{"formula": "ZB gallium(III) arsenide", "case": "carbon in an interstitial position (C_i), neutral defect with 2 unpaired electrons, concentration 1 × 10²⁰ cm⁻³", "xc": "PBEsol (partly with r2SCAN force constants) + T-matrix and Boltzmann transport", "remark": "the same calculation in r2SCAN missed its lab check; leaves out scattering by the defect's spin or reorientation; from a small supercell, whose images affect the defect strongly", "mean phonon-defect scattering rate (0.5 THz) [ns⁻¹]": 0.070, "mean phonon-defect scattering rate (1 THz) [ns⁻¹]": 1.9, "mean phonon-defect scattering rate (1.5 THz) [ns⁻¹]": 69, "mean phonon-defect scattering rate (2 THz) [ns⁻¹]": 53, "mean phonon-defect scattering rate (3 THz) [ns⁻¹]": 53, "mean phonon-defect scattering rate (4 THz) [ns⁻¹]": 6.3}
{"formula": "zinc-blende gallium(III) phosphide", "sg": "No. 216", "case": "boron in an interstitial position (B_i), q = +1, defect density 1×10²⁰ cm⁻³, without phonon-carrier scattering", "xc": "HSE06 (partly with r2SCAN force constants) + T-matrix and Boltzmann transport", "remark": "the same calculation in r2SCAN missed its lab check on dopants that give free carriers; the defect's scattering is probably a little low; from a small supercell, whose images affect the defect strongly", "mean phonon-defect scattering rate (0.5 THz) [ns⁻¹]": 0.099, "mean phonon-defect scattering rate (1 THz) [ns⁻¹]": 2.8, "mean phonon-defect scattering rate (1.5 THz) [ns⁻¹]": 110, "mean phonon-defect scattering rate (2 THz) [ns⁻¹]": 74, "mean phonon-defect scattering rate (3 THz) [ns⁻¹]": 68}